formula & symmetry & system & theory & result \\
\hline
hcp Ir & - & - & LDA & density of states N(E) averaged over approximately E$_F$ ± 0.2 eV 1.165 states/eV per atom; average Fermi velocity 5.401 10⁵ m/s \\
ScInN2 & C2/m & -1.5% biaxial strain in the (001) plane & PET-MAD-S 1.6 (machine-learned potential) & elastic strain energy 6.567 meV/atom; mean in-plane normal stress in the tension-positive convention -6.067 GPa \\
CuScSn$_2$O$_6$ & R3 & - & rigid-ion Morse (force field) & incompressibility 144 GPa \\
AlB$_3$Sb$_4$ & P$\bar{4}$3m & shear strain of +4.5% between the [001] and [110] directions & revTPSS & elastic strain energy 8.238 meV/atom; shear stress τ 2.871 GPa \\